TiSeTe, sheet by HSE06 (remark: doubtful: this k-mesh is coarse for a metal) → workfunction 4.7 eV
Pd<sub>2</sub>SeTe, ultrathin sheet, at the lattice parameters of Ni<sub>2</sub>SeTe by RPBE (remark: doubtful) → workfunction 4.9 eV
GeBiInTe<sub>4</sub>, ultrathin sheet by PBEsol (remark: doubtful) → workfunction 5.0 eV
Mo2ReS6, sheet by AM05 → workfunction 4.2 eV